First-principles data

r²SCAN+U+rVV10 predicts that Pb2MnInBr8 (lead manganese indium bromide) [P2/m] has a Fermi-level density of states g(EF) in the presence of SOC of 0.17 per eV per atom.